[BEEF-vdW on rev-vdW-DF2 geometries] (001) face of bare monoclinic ZrO₂, ordered monolayer of the carboxylic acid C5H10O2 (R-COOH → RCOO* + H*, R = butyl, H* on a surface anion), areal density 3.73 nm⁻², 1-molecule supercell (remark: not checked against measurements; the surface may rebuild to a lower form; includes a rearrangement of the surface): reaction energy per molecule (from the uncoated surface and the gas, negative if favourable) = -1.73 eV
[rev-vdW-DF2] pristine (111) facet of Pd, ordered monolayer of the phosphonic acid C18H39O3P (R-PO(OH)2 → RPO3H* + ½ H2, R = octadecyl), areal density 5.09 nm⁻², 1-molecule supercell (remark: not checked against measurements; r2SCAN+rVV10's magnetism here may be an artefact): reaction energy per molecule (from the uncoated surface and the gas, negative if favourable) = -2.20 eV, reaction energy per area (from the uncoated surface and the gas, negative if favourable) = -11.2 eV/nm², work function of the uncoated surface = 5.60 eV
[BEEF-vdW on rev-vdW-DF2 geometries] pristine (110) facet of Ta, ordered monolayer of the phosphonic acid C10H6F17O3P (R-PO(OH)2 → RPO3* + H2, R = 1H,1H,2H,2H-perfluorodecyl), areal density 3.26 nm⁻², 1-molecule supercell (remark: not checked against measurements): reaction energy per molecule (from the uncoated surface and the gas, negative if favourable) = -4.64 eV, work function of the uncoated surface = 4.99 eV
[rev-vdW-DF2] hydroxyl-terminated α-Al₂O₃(0001) (bridging OH, 15.3 nm⁻²), ordered monolayer of the aminosilane C15H35NOSi (O-H* + R-SiMe2(NMe2) → O-SiMe2R* + HNMe2, R = 11-hydroxyundecyl), areal density 2.04 nm⁻², 2-molecule supercell (remark: not checked against measurements): reaction energy per molecule (from the uncoated surface and the gas, negative if favourable) = -1.14 eV, reaction energy per area (from the uncoated surface and the gas, negative if favourable) = -2.3 eV/nm²
[rev-vdW-DF2] bare Ni(111), ordered monolayer of the sulfonic acid C4H10O3S (R-SO3H → RSO3* + ½ H2, R = butyl), 3.21 molecules per nm², 1 per cell (remark: not checked against measurements): reaction energy per molecule (from the uncoated surface and the gas, negative if favourable) = -1.39 eV, reaction energy per area (from the uncoated surface and the gas, negative if favourable) = -4.5 eV/nm², work function of the uncoated surface = 5.36 eV
[rev-vdW-DF2] rutile TiO₂, clean (110) surface, ordered monolayer of the sulfonic acid C8H18O3S (R-SO3H → RSO3* + H*, R = octyl, H* on a surface anion), areal density 2.61 nm⁻², 1-molecule supercell (remark: not checked against measurements; sensitive to the slab's thickness): reaction energy per molecule (from the uncoated surface and the gas, negative if favourable) = -2.73 eV, reaction energy per area (from the uncoated surface and the gas, negative if favourable) = -7.1 eV/nm²
[rev-vdW-DF2] bare GaN(10-10), ordered monolayer of the phosphonic acid C7H9O3P (R-PO(OH)2 → RPO3H* + H*, R = benzyl, H* on a surface anion), 2.43 molecules per nm², 2 per cell (remark: not checked against measurements; protons moved, so the layer isn't quite the equation's product): reaction energy per molecule (from the uncoated surface and the gas, negative if favourable) = -5.69 eV, reaction energy per area (from the uncoated surface and the gas, negative if favourable) = -13.8 eV/nm²
[rev-vdW-DF2] bare Pt(111), ordered monolayer of the carboxylic acid C5H10O2 (R-COOH → RCOO* + ½ H2, R = butyl), 4.28 molecules per nm², 2 per cell (remark: not checked against measurements): reaction energy per molecule (from the uncoated surface and the gas, negative if favourable) = -0.64 eV, reaction energy per area (from the uncoated surface and the gas, negative if favourable) = -2.7 eV/nm², work function of the uncoated surface = 5.99 eV